r²SCAN run on Ti2MoCo4Al(112) surface in P4/mmm, No. 123 finished: WF = 4.43 eV
r²SCAN run on Hf3Ta3Bi2(21-31) surface in R32, No. 155 finished: surface formation energy = 1.49 J m-2
r²SCAN+rVV10 run on SrGa2BiAs in P2/m, No. 10 finished: bulk modulus = 49 GPa
r²SCAN+U+rVV10 run on BiGaO3 in Pbcm, No. 57 finished: total magnetic moment per atom = 0.00 μB/atom
r²SCAN run on Cs2CdGe4 in Fddd, No. 70 finished: atomic volume = 38.4 A^3/atom
r²SCAN+rVV10 run on Au2SbI in P3 finished: theoretical E_gap = 0.00 eV
r²SCAN run on Re3Se4Cl in P-1 finished: electronic contribution to the dielectric constant from r2SCAN = 9.49
r²SCAN run on Mn22GaB6 in F-43m, (110) surface finished: surface formation energy = 2.04 J m-2